DFT results

crystal; system; functional; remark; segregation energy from a substitutional site in bulk Mo (negative if bound) (most stable site) [eV]
Cl at the Σ3 (112)[1-10] symmetric tilt grain boundary of bcc Mo; one solute atom per 0.73 nm²; DFT-r2SCAN; this method missed its lab check; -0.63